Within DFT-r2SCAN, tetragonal GaTiSc in P4/nmm, no. 129 (remark: metallic, and in good metals electrons carry most of the heat) is found to have a bulk over shear modulus of 1.99, a longitudinal sound speed of 5.67 km/s, a transverse sound speed of 3.11 km/s, a mean sound speed of 3.47 km/s, a Debye temperature of 386 K and a minimum lattice thermal conductivity of 0.93 W/(m K).
hexagonal TbHS in P6̄m2, no. 187 was studied in r2SCAN shifted to the HSE06 gap (remark: 4f levels left out), where its theoretical onset above band gap equals 0.60 eV, its onset of direct absorption at 10 per μm equals 4.00 eV, its direct absorption at 589 nm equals 0.00 per μm and its efficiency of an ideal solar cell 0.5 μm thick by direct absorption equals 3.2 %.